Task: estimate the r2SCAN ΔSCF result for an In atom (with a share of the trapped electrons; neighbours O at 2.13, 2.17, 2.31 and 2.51 Å; nearest metal In at 2.84 Å; 1.59 Å from the defect) at an O vacancy holding one H (charge -1; as H on metal; the missing O was bonded to 2 In and 2 Zn; nearest metals In at 1.6 Å, In at 2.0 Å, Zn at 2.1 Å, Zn at 3.2 Å and Zn at 3.5 Å) in amorphous phase of In-Ga-Zn-O with 5:1:3 cation stoichiometry (remark: not checked against measurements; a learned potential made the glass; metals trap two of the electrons, and in HSE06 such forms are almost never as stable as charge +1; without the cell's charged background, about 0.2 eV higher per unit of positive charge).
Answer: In 3d core-level shift (CLS) from the mean In binding energy in the pristine film 0.02 eV